Simulation summary

Compound	Symmetry	System	Functional	Remark	Result
Sr3Au2Al7	R-3m, No. 166	-	r2SCAN	-	DOS within ~0.4 eV of EF 0.380 states/eV per atom
Ti2Te3	C2/m, No. 12	(100) surface plane, 12.0 Å film	HSE06	doubtful: it includes the strain energy of another functional's geometry	specific surface energy 0.05 J m⁻²
Sr2Pd4As3	I-4m2	Au substituting for Pd (3-fold site), 1 in 20	HSE06	-	DOS within ~0.4 eV of EF 0.273 states/eV per atom
MgHg2ZnTe4	R3m	(11-20) surface, 9.0 Å film	PBEsol	-	theoretical energy gap 1.17 eV
SrNi3Al2	P6/mmm, No. 191	Ge incorporated on the Al sublattice (Ge_Al), 1 in 12	OFR2	-	DOS within ~0.4 eV of EF 0.469 states/eV per atom
Rh4Pt5Zn	P4/mmm, No. 123	(101) surface plane, 10.8 Å film	HSE06	-	theoretical energy gap 0.00 eV
KAuCdSe2	P-1, No. 2	-	r2SCAN	-	lattice parameter a 5.595 angstrom; length of lattice vector b 7.230 angstrom; c-axis lattice parameter 7.385 angstrom
Ba4La3YTe8	R-3m, No. 166	Sr incorporated on the Ba sublattice (Sr_Ba) (site 1 of 2), 1 in 8	r2SCAN+D3(BJ)+SOC	-	DOS within ~0.4 eV of EF 0.525 states/eV per atom
Ca2BiI	R-3m, No. 166	neutral vacancy on the I sublattice (V_I), 28-atom cell	HSE06	-	theoretical largest energy gap near the Fermi level 0.528 eV; theoretical gap between the highest occupied and lowest unoccupied levels 0.528 eV; total magnetic moment per cell 1 μB; maximum atom-resolved spin moment 0.012 μB
CaMgPt2Al2	P-3m1, No. 164	In incorporated on the Al sublattice (In_Al), 1 in 12	PBEsol	-	substitutional energy 0.45 eV
Y2ScGa2	P4/mbm	Sn substituting for Ga, 1 in 12	HSE06	-	DOS within ~0.4 eV of EF 0.580 states/eV per atom
Nb2Au	-	(100) film, about 8 Å thick, with Ta for the outermost Nb	PBEsol	-	DOS within ~0.2 eV of EF 0.820 states/eV per atom
WInO4	Pmmm, No. 47	-	PET-OMAD-S (machine-learned potential)	-	mean atomic volume 12.2 Å^3/atom
ordered Ga0.6Al0.4P	Imm2, No. 44	(010) surface plane, 9.6 Å film	PBEsol+D3(BJ)	-	theoretical direct band gap 1.463 eV
TiPt5	Cmmm, No. 65	(100) surface plane, 5.8 Å film	HISS	doubtful: it includes the strain energy of another functional's geometry	specific surface energy 2.41 J m⁻²
Cd2Hg3ZnS6	P3m1, No. 156	Cl incorporated on the S sublattice (Cl_S) (site 5 of 6), 1 in 24	SevenNet-0 (machine-learned potential)	-	substitutional energy -0.73 eV